First-principles data

- trigonal YCu2As2 (space group P-3m1, No. 164): LAK formation energy per atom -0.7 eV per atom